Calculated properties

With HSE06, we obtain for Zr_{i} in monoclinic O2Zr in P21/c (net spin 1 μB at charge +1 and 0 μB at charge 0) a mass-weighted displacement ΔQ between the charge states (+1/0) of 1.83 amu^½ Å and a largest displacement of an atom between the charge states (+1/0) of 0.14 Å.
With r²SCAN, we obtain for an O atom (bonded to 2 In and 2 Zn; 2.75 Å from the defect) at an O vacancy holding one H (charge -1; as H on metal; the missing O was bonded to 1 In and 3 Zn; nearest metals Zn at 1.9 Å, Zn at 2.0 Å, Zn at 2.1 Å, In at 2.6 Å and Zn at 3.1 Å) in a-InZnO (In:Zn = 1:5) (remark: such values missed their lab check; a learned potential made the glass; metals trap two of the electrons, and in HSE06 such forms are almost never as stable as charge +1) a quadrupole coupling C_Q of ¹⁷O of 1.89 MHz and a field-gradient asymmetry η of 0.78.
With G0W0@ωB97X-D3(BJ)//ωB97X-D3(BJ), we obtain for gaseous MnBr(CO)4 (name: bromotetracarbonylmanganese) (remark: not checked against measurements) a binding energy of occupied level 13 (counted from the highest, with levels of like energy grouped) of 19.5 eV, a binding energy of occupied level 14 (counted from the highest, with levels of like energy grouped) of 20.1 eV, a binding energy of occupied level 15 (counted from the highest, with levels of like energy grouped) of 23.0 eV and a binding energy of occupied level 16 (counted from the highest, with levels of like energy grouped) of 35.6 eV.
Calculations on the ligand transfer F* + HCl → Cl* + HF, which hands Cl to a top Hf atom (originally bonded to 6 F) on amorphous HfOF2 (1.39 nm² cell) with HSE06-D3(BJ)//r2SCAN+rVV10 (remark: not checked against measurements; one site of one small amorphous model) yield an adsorption energy before reaction (negative if bound) of -0.53 eV, a reaction energy (from the separated reactants to the separated products) of 0.17 eV, a reaction energy (from the separated reactants to the adsorbed products, before desorption) of -0.06 eV and a desorption energy of the gaseous product of 0.23 eV.